First-principles data

Formula  Symmetry  System  Method  Remark  Vacancy–solute binding energy, positive for attraction [eV]
ZrB$_{2}$  P6/mmm  vanadium diffusion by exchange with a vacancy, substitutional on the Zr site, paired with V_Zr  PBEsol on r2SCAN geometries  not checked against measurements; may not be converged with the cell's size  0.40
ZrSi$_{2}$  Cmcm  nickel diffusion by exchange with a vacancy, on Si's site, paired with a Si vacancy, axes c < a < b  optB86b-vdW on r2SCAN geometries  not checked against measurements  -0.39
IrAl  Pm$\bar{3}$m  copper diffusion by exchange with a vacancy, substitutional on the Ir site, paired with V_Ir  optB86b-vdW on r2SCAN geometries  not checked against measurements; may not be converged with the cell's size  -0.11
TiC  Fm$\bar{3}$m  calcium diffusion by exchange with a vacancy, substitutional on the Ti site, paired with V_Ti  optB86b-vdW on r2SCAN geometries  not checked against measurements  1.61